DFT results

When V2CrTl2Se6 in C2/m, no. 12 is calculated with r2SCAN meta-GGA, the site-resolved magnetic moment (Cr) is 2.91 μ_B and the site-resolved magnetic moment (V) is 1.72 μ_B.
When Co2FeMnP2 in Pmc21, no. 26 is calculated with r2SCAN meta-GGA, the site-resolved magnetic moment (Mn) is 3.23 μ_B and the site-resolved magnetic moment (Fe) is 0.60 μ_B.
When Co6TiSi6 in P6/mmm, no. 191 is calculated with r2SCAN meta-GGA, the site-resolved magnetic moment (Ti) is 0.52 μ_B and the site-resolved magnetic moment (Co) is 0.03 μ_B.
When NpInNa2Cl6 in R3, no. 146 is calculated with r2SCAN+rVV10, the site-resolved magnetic moment (Np) is 3.69 μ_B.
We ran r2SCAN+rVV10 on PaCr2Tl3Se6 in C2/m, no. 12 and found that its site-resolved magnetic moment (Cr) is 3.39 μ_B and its site-resolved magnetic moment (Pa) is 0.54 μ_B.
We ran r2SCAN meta-GGA on Ti3CrNa4S8 in R3m, no. 160 and found that its site-resolved magnetic moment (Cr) is 2.72 μ_B and its site-resolved magnetic moment (Ti) is -0.74 μ_B.
We ran r2SCAN+U on AmFe4Gd3O12 in Pm, no. 6 and found that its site-resolved magnetic moment (Am) is -5.36 μ_B.
When Ti2FeNi9 in P4/mmm is calculated with r2SCAN meta-GGA, the site-resolved magnetic moment (Ti) is -0.05 μ_B and the site-resolved magnetic moment (Fe) is 3.30 μ_B.
When Ti3Pd2Al2 in R-3m is calculated with r2SCAN meta-GGA, the site-resolved magnetic moment (Pd) is 0.08 μ_B.
When Hf2UCa3N6 in C2/m, no. 12 is calculated with r2SCAN meta-GGA, the site-resolved magnetic moment (U) is 0.90 μ_B.
When MnNiI6 in C2/m, no. 12 is calculated with r2SCAN+U+rVV10, the site-resolved magnetic moment (Ni) is -1.44 μ_B and the site-resolved magnetic moment (Mn) is 4.24 μ_B.
When K2EuSi4O10F in P21/m is calculated with r2SCAN meta-GGA, the site-resolved magnetic moment (Eu) is 5.91 μ_B.